Na4 Ni3 Pd3 (Cm, No. 8) by r2SCAN -> near-Fermi-level density of states (DOS, window half-width ≈ 0.4 eV) 0.651 states/eV per atom, spin polarisation near the Fermi level -58.74 %, largest on-site spin moment 0.941 μB
Fe1 Ni2 Ta1 (I4/mmm, No. 139) by LDA -> near-Fermi-level density of states (DOS, window half-width ≈ 0.4 eV) 0.870 states/eV per atom, spin polarisation near the Fermi level -44.91 %, largest on-site spin moment 1.535 μB
Ag1 Cu2 In1 Sn8 (I4/mmm, No. 139) by WC -> near-Fermi-level density of states (DOS, window half-width ≈ 0.4 eV) 0.436 states/eV per atom
Cu3 Hf1 S1 Se3 (R3m, No. 160) by r2SCAN -> near-Fermi-level density of states (DOS, window half-width ≈ 0.4 eV) 0.686 states/eV per atom, max. Γ phonon freq. (computed cell) 370.0 1/cm, ΔE_mix vs. P4̄3m HfCu₃S₄ and P4̄3m HfCu₃Se₄ -3.214 meV atom⁻¹
Ti2Ta2Mo (P-1) by PBEsol -> near-Fermi-level density of states (DOS, window half-width ≈ 0.4 eV) 1.251 states/eV per atom
Ga1 Mg1 Si1 Y3 (I4/mmm, No. 139) by r2SCAN+D3(BJ)-ATM -> near-Fermi-level density of states (DOS, window half-width ≈ 0.4 eV) 0.622 states/eV per atom, ΔE_mix vs. P4/mmm MgY₃Ga₂ and P4/mmm MgY₃Si₂ 8.297 meV atom⁻¹
Hf6 Se3 Te1 (Amm2, No. 38) by SCAN+rVV10 -> near-Fermi-level density of states (DOS, window half-width ≈ 0.4 eV) 0.382 states/eV per atom, ΔE_mix vs. I4/mmm Hf₃Te₂ and I4/mmm Hf₃Se₂ 7.999 meV atom⁻¹
Nb1 Se5 V1 (Pnma, No. 62) by vdW-DF2 -> near-Fermi-level density of states (DOS, window half-width ≈ 0.4 eV) 0.451 states/eV per atom
P6 Re1 V3 W2 (P3̄1m, No. 162) by LDA -> near-Fermi-level density of states (DOS, window half-width ≈ 0.4 eV) 0.461 states/eV per atom
Au3 Cu4 In1 Sn4 (I4̄2m, No. 121) by PBEsol -> near-Fermi-level density of states (DOS, window half-width ≈ 0.4 eV) 0.348 states/eV per atom, VRH shear modulus G 23.24 GPa, Hill-averaged Young's modulus 64.46 GPa, max. Γ phonon freq. (computed cell) 205.0 1/cm, polycrystalline Poisson's ratio ν (Hill average) 0.387, polycrystalline P-wave velocity 3.487 km/s
Au2 Pt1 (P3̄m1, No. 164) by LDA -> near-Fermi-level density of states (DOS, window half-width ≈ 0.4 eV) 0.445 states/eV per atom
HfVB4 (Pmma), 2 + 2 superlattice by TPSS -> near-Fermi-level density of states (DOS, window half-width ≈ 0.4 eV) 0.366 states/eV per atom
Cd3 Cl4 Hg1 Tl4 (I4̄2m, No. 121) by r2SCAN+SOC -> near-Fermi-level density of states (DOS, window half-width ≈ 0.4 eV) 0.100 states/eV per atom
Mg4 Pb1 Pt2 Sn1 Sr2 (Amm2, No. 38) by optB88-vdW -> near-Fermi-level density of states (DOS, window half-width ≈ 0.4 eV) 0.578 states/eV per atom
Fe3 S4 (Fd3̄m, No. 227), at 5 GPa by PBEsol (remark: doubtful) -> near-Fermi-level density of states (DOS, window half-width ≈ 0.4 eV) 0.930 states/eV per atom, spin polarisation near the Fermi level -34.61 %, largest on-site spin moment 1.248 μB
W4AlGa (Cmmm) by r2SCAN (remark: doubtful: the average over energy may be far from the value at the Fermi level itself, and can even change the other way) -> near-Fermi-level density of states (DOS, window half-width ≈ 0.4 eV) 0.611 states/eV per atom
F3 O1 W1 (Cmcm, No. 63) by optPBE-vdW -> near-Fermi-level density of states (DOS, window half-width ≈ 0.4 eV) 0.593 states/eV per atom
TaNbCo4Al6 (I4/mmm) by HISS -> near-Fermi-level density of states (DOS, window half-width ≈ 0.4 eV) 0.269 states/eV per atom
Ca8AgAu3 (P422) by rev-vdW-DF2 (remark: doubtful) -> near-Fermi-level density of states (DOS, window half-width ≈ 0.4 eV) 0.757 states/eV per atom
Ba1 Ge2 Mg1 Zn2 (C2/m, No. 12) by PBEsol -> near-Fermi-level density of states (DOS, window half-width ≈ 0.4 eV) 0.261 states/eV per atom, max. Γ phonon freq. (computed cell) 233.6 1/cm
B1 Pt1 Rh2 Sc1 (P4/mmm, No. 123) by r2SCAN+SOC -> near-Fermi-level density of states (DOS, window half-width ≈ 0.4 eV) 0.141 states/eV per atom
Nb2Ni3RhAl6 (I4mm), at 5 GPa by PBEsol -> near-Fermi-level density of states (DOS, window half-width ≈ 0.4 eV) 0.468 states/eV per atom
Nb1 Se6 Sn3 Ta2 (P6̄2m, No. 189) by LDA -> near-Fermi-level density of states (DOS, window half-width ≈ 0.4 eV) 0.401 states/eV per atom
AlB2-type TiB₂ (P6/mmm, No. 191) by rVV10 -> near-Fermi-level density of states (DOS, window half-width ≈ 0.4 eV) 0.147 states/eV per atom
Ba3MgGe2 (Pn-3m) by SOGGA -> near-Fermi-level density of states (DOS, window half-width ≈ 0.4 eV) 0.711 states/eV per atom
Zr8Fe3Ni (P422) by HSEsol -> near-Fermi-level density of states (DOS, window half-width ≈ 0.4 eV) 0.631 states/eV per atom
NbWSi (Pnma) by PBEsol -> near-Fermi-level density of states (DOS, window half-width ≈ 0.4 eV) 0.611 states/eV per atom, VRH shear modulus G 104.1 GPa, Hill-averaged Young's modulus 272.8 GPa, polycrystalline Poisson's ratio ν (Hill average) 0.311, polycrystalline P-wave velocity 5.864 km/s, polycrystalline shear wave velocity 3.073 km/s
Al8 Co1 Cr2 Fe1 (I4/mmm, No. 139) by AM05 (remark: not the ground state) -> near-Fermi-level density of states (DOS, window half-width ≈ 0.4 eV) 0.523 states/eV per atom, spin polarisation near the Fermi level -5.68 %, largest on-site spin moment 1.795 μB
Au1 F2 Na1 (P2₁/m, No. 11) by WC -> near-Fermi-level density of states (DOS, window half-width ≈ 0.4 eV) 0.290 states/eV per atom
HfNbSn (Fmm2) by optB88-vdW -> near-Fermi-level density of states (DOS, window half-width ≈ 0.4 eV) 0.841 states/eV per atom, ΔE_mix vs. I4/mmm Nb₂Sn and I4/mmm Hf₂Sn 3.475 meV atom⁻¹
Pt3 Si2 (Cmcm, No. 63) by WC -> near-Fermi-level density of states (DOS, window half-width ≈ 0.4 eV) 0.329 states/eV per atom
C6 V1 Zr5 (P3̄m1, No. 164), on the lattice of Ta5VC6 by PBEsol -> near-Fermi-level density of states (DOS, window half-width ≈ 0.4 eV) 0.255 states/eV per atom